* clean In2O3(111) (bixbyite, space group Ia-3), surface In atom (bonded to 5 O, and to O of the adsorbate; 1.0 Å below the adsorbate-free surface's top heavy atom; one of 2 alike) beside intact adsorbed acetylacetone (enol), surface concentration Γ = 0.56 nm⁻²: r2SCAN on r2SCAN+rVV10 geometries (remark: at best metastable, as a reacted form is lower) Bader effective charge of indium in the ground state 1.92 e, Bader atomic charge q(In) in the core-hole final state, hole charge counted 2.37 e